First-principles data

crystal  space group  case  functional  result
La2Pd2ZnSn  Pmc21  -  HSE06  electronic DOS in a window of about ±0.4 eV centered on the Fermi energy 0.462 states/eV per atom; ΔH_mix relative to LaPdZn (Pnma) and LaPdSn (Pnma) 12.94 meV per atom
MgNbOsGa  F-43m  Ca_Mg, substituted fraction x = 1/8  PBEsol  theoretical largest energy gap near the Fermi level 0.339 eV; theoretical energy separation between the highest filled and lowest empty states 0.339 eV